According to r2SCAN meta-GGA, the (010) surface of La3Ni3Al (space group Cmcm) has an adsorption energy of the undissociated CH₄ molecule with the r²SCAN meta-GGA of -0.10 eV.

According to r2SCAN meta-GGA, the Sb₃AsTe₆(112̄0) surface (space group R3m, No. 160) has an adsorption energy of the undissociated CH₄ molecule with the r²SCAN meta-GGA of -0.09 eV.

At the r2SCAN meta-GGA level, the AlNi₅Sc₁₂(110) surface (space group Immm, No. 71) shows an adsorption energy of the undissociated CH₄ molecule with the r²SCAN meta-GGA of -0.24 eV.

According to r2SCAN meta-GGA, the AlK₃Cs₆Sb₄(101̄2) surface (space group P6₃/mmc, No. 194) has an adsorption energy of the undissociated CH₄ molecule with the r²SCAN meta-GGA of -0.08 eV.